Calculated properties

Formula & Symmetry & Functional & Bulk modulus B [GPa] \\
\hline
Bi2 Fe1 Hf3 Zr3 & P-62m & HSE03 & 118 \\